| compound | case | theory | Si-N distance (bond to the leaving group) [Å] |
|---|---|---|---|
| intermediate in the aqueous cleavage of the Si-N bond of Si(OH)₃-NH₂ (a cluster model of silicon nitride) by H₃PO₄ | no further explicit waters, etchant at 1 mol/L, associative path; at this point: adduct | B3LYP-D4/C-PCM | 1.956 |